Calculated properties

Task: estimate the HSE06 result for barium incorporated on the hafnium sublattice adjacent to sulfur incorporated on the oxygen sublattice (BaHf–SO) in monoclinic HfO2 [P21/c] (charge +1, spin 1/2, on the O site with 3 Hf at a mean 2.08 Å, about C1 symmetry, nucleus: Hf with 7 O at 2.09 to 2.27 Å and 1 S at 2.54 Å, 2.54 Å from the atom with the most spin) (remark: this charge is never the stable one; the isotropic part lacks core polarization).
Answer: isotropic ¹⁷⁷Hf hyperfine coupling a -6.48 MHz and axial ¹⁷⁷Hf hyperfine coupling b (A∥ = a + 2b) 0.34 MHz

Q: What does HSE06 give for antisite antimony on the gallium sublattice (SbGa) in zinc-blende GaSb (most stable configuration of each charge state) (remark: not checked against measurements)?
A: The change in formation energy at a hydrostatic volume change of -1.5% (charge +1, Fermi level at the valence band top) is 108 meV, the change in formation energy at a hydrostatic volume change of +1.5% (charge +1, Fermi level at the valence band top) is -104 meV, the change in formation energy at -2% biaxial strain in the (001) plane (charge +1, Fermi level at the valence band top) is 237 meV, the change in formation energy at +2% biaxial strain in the (001) plane (charge +1, Fermi level at the valence band top) is -29 meV, the change in formation energy at -1% strain under uniaxial stress along [110] (charge +1, Fermi level at the valence band top) is 96 meV and the change in formation energy at +1% strain under uniaxial stress along [110] (charge +1, Fermi level at the valence band top) is -11 meV.

Q: What does transition-state theory on r2SCAN+rVV10 give for one N2 molecule in amorphous SiO_x (x = 1.5) in a supercell of composition Si44O66 (at one cell's bottleneck, in a ring of 6 Si and 6 O atoms, centred 1.96 Å from the nearest atom of the undisturbed glass, closest contact N to O 2.44 Å) (remark: not checked against measurements; the glass is a bond-switching model; uncertain by an order of magnitude or more; a real film may be far more permeable)?
A: The log10 of the permeability in mol/(m s Pa) (that cell's, dilute gas, 25 °C) is -43.8, the log10 of the permeability in mol/(m s Pa) (that cell's, dilute gas, 200 °C) is -33.2, the log10 of the permeability in mol/(m s Pa) (that cell's, dilute gas, 400 °C) is -27.8 and the log10 of the permeability in mol/(m s Pa) (that cell's, dilute gas, 900 °C) is -22.3.

Task: estimate the HSE06-D3(BJ)//r2SCAN+rVV10 with a CCSD(T) cluster correction result for the etch step (*NH)2(*O)SiF + HF(g) + NH3(g) → (*NH)2SiF2 + *OH + NH3(g) (HF breaking the Si-O back bond, with NH3 as the proton's relay; NH in place of two of the site's O neighbours) on hydroxylated (101) face of α-cristobalite (SiO2) bearing 4.9 Q³ silanols per nm² (1.63 nm² slab model) (remark: not checked against measurements; a proton is already shared or passed in the adsorbed state).
Answer: co-adsorption energy of both molecules before reaction (negative if bound) -1.56 eV

Task: estimate the r²SCAN result for a Zn atom (bonded to 4 O; 3.32 Å from the defect) at interstitial H (charge -1; as H on metal; nearest metals Ga at 1.6 Å, Zn at 2.1 Å, Ga at 2.9 Å, Zn at 3.0 Å and Zn at 3.3 Å) in amorphous GaZnO_x (Ga/Zn = 1/1) (remark: not checked against measurements; a learned potential made the glass; usually not the lowest form at this charge; without the cell's charged background, about 0.2 eV higher per unit of positive charge; with the core hole its sign may differ).
Answer: initial-state Zn 1s binding-energy shift (relative to its element's mean in the defect-free film) -0.15 eV and initial-state Zn 1s binding-energy shift (relative to the same atom without the defect) -0.10 eV

Task: estimate the ωB97X-D3(BJ) result for the transition state of the gas-phase protolysis RuCl4 + N2H4 → Ru(NH2NH)Cl3 + HCl (triplet path).
Answer: H-Cl distance (forming bond) 1.40 Å and H-Cl Mayer bond order (forming bond) 0.74

Task: estimate the r2SCAN + T-matrix and Boltzmann transport result for a substitutional selenium dopant (SeSi) in diamond cubic Si [Fd-3m] (electrically neutral) (remark: this method missed its lab check; rough, as its electronic state depends on the k-points; sensitive to a small gap between the defect's levels).
Answer: lattice thermal conductivity at 300 K (1e17 defects/cm³) 164 W/(m K), lattice thermal conductivity at 300 K (1e18 defects/cm³) 158 W/(m K), lattice thermal conductivity at 300 K (1e19 defects/cm³) 128 W/(m K) and lattice thermal conductivity at 300 K (1e20 defects/cm³) 66.9 W/(m K)

Q: What does r2SCAN+rVV10 give for the band of the C-C stretch of CH bonded to two C and Ru (mixed with the bend of CH bonded to two C and Ru; the highest in wavenumber of 3 such; 2 modes per cell) at the reacting site before the step C5H5* → C5H4* + H* (earlier: Cp is adsorbed alone) on bare Ru(0001) (1.0 nm² cell) (remark: such values missed their lab check in r2SCAN+rVV10)?
A: The harmonic wavenumber (intensity-weighted mean) is 1304 cm-1 and the harmonic wavenumber with D in place of H is 1249 cm-1.

Q: What does r2SCAN+rVV10//rev-vdW-DF2 give for IrCl(CO)3 on NH/Ir(111) at a precoverage of 5.8 NH/nm² (lateral cell area: 1.03 nm²) (remark: the same calculation in rev-vdW-DF2 missed its lab check on clean surfaces; a bond is so stretched that an adsorbate may be little more than its pieces; the layer rearranges into a higher form than its reference, and a lower one may exist)?
A: The adsorption energy (negative if bound) is -3.38 eV.

Task: estimate the r2SCAN+rVV10 on rev-vdW-DF2 geometries result for an ordered monolayer of the carboxylic acid C19H38O2 (R-COOH → RCOO* + ½ H2, R = octadecyl) on bare TiN(100) (remark: not checked against measurements; a small difference, which magnifies errors).
Answer: reaction energy per added molecule (on going from 3.20 to 3.74 per nm², negative if favourable) -4.8 eV and reaction energy per added molecule (on going from 3.74 to 4.48 per nm², negative if favourable) -4.1 eV

Task: estimate the transition-state theory with Eckart tunneling on PW6B95-D3(BJ)//ωB97X-D3(BJ) result for the protonolysis channel of the gas-phase AlH(CH3)2 + (CH3)3CNH2 reaction leading to Al((CH3)3CNH)(CH3)2 + H2 (remark: the same calculation in ωB97M-V missed its lab check on rates).
Answer: log10 of the rate constant in cm³ molecule⁻¹ s⁻¹ (100 °C, high-pressure limit) -15.7, log10 of the rate constant in cm³ molecule⁻¹ s⁻¹ (200 °C, high-pressure limit) -15.6, log10 of the rate constant in cm³ molecule⁻¹ s⁻¹ (300 °C, high-pressure limit) -15.5 and log10 of the rate constant in cm³ molecule⁻¹ s⁻¹ (400 °C, high-pressure limit) -15.4

Task: estimate the rev-vdW-DF2//r2SCAN+rVV10 result for the etch step H(g) → H (on its neighbour Si), with the surface's Ge-Si parted (the first reaction of H• near the Ge-Si dimer bond of (*Si)2(*SiF)GeF) on Si0.5Ge0.5(100)-(2×1), with one F on each dimer atom (near the site: one Si atom starts bonded to F at 1.59, Ge at 2.38, Ge at 2.39, Ge at 2.46 Å, 1.22 nm² cell) (remark: not checked against measurements; its electronic state is in doubt; one random arrangement of the alloy).
Answer: reaction energy (from the separated reactants to the product) -1.52 eV